1. CoNiGeSi (Pmc21): HSE06 hybrid DFT formation energy per atom -0.28 eV atom⁻¹
2. Zn5Si (P-62m): DFT (PBEsol) (remark: without LO-TO splitting) ω_max(Γ) 222 cm-1
3. ordered AuGaTe1.5Se0.5 (C2, monoclinic): DFT (PBEsol) volume 28.1 A^3/atom
4. NaAgTe (P4/nmm): PET-OMAD-S (machine-learned potential) elastic stiffness constant C44 10.53 GPa, Poisson's ratio from the Hill-averaged bulk and shear moduli 0.324, longitudinal acoustic velocity (polycrystalline average) 2.815 km/s, vt (polycrystal) 1.435 km/s, ΘD (elastic) 164.0 K